compound; case; functional; remark; base-10 logarithm of the first-order rate constant in s⁻¹ for reaction of the adsorbed reactant at 25 °C; base-10 logarithm of the first-order rate constant in s⁻¹ for reaction of the adsorbed reactant at 250 °C; base-10 logarithm of the first-order rate constant in s⁻¹ for reaction of the adsorbed reactant at 600 °C
α-quartz SiO₂(0001) slab at a geminal hydroxyl coverage of 9.7 OH/nm²; "etch step (*O)SiF3 + HCl(g) + H2O(g) → *OH + H2O(g) + SiClF3(g) (HCl breaking the last Si-O back bond, with H2O as the proton's relay; once the site has reacted with 1 HF), 1.44 nm² cell"; transition-state theory on r2SCAN+rVV10; "this method missed its lab check on barriers; a proton is already shared or passed in the adsorbed state; the products lie above the transition state"; -11.6; -1.8; 3.4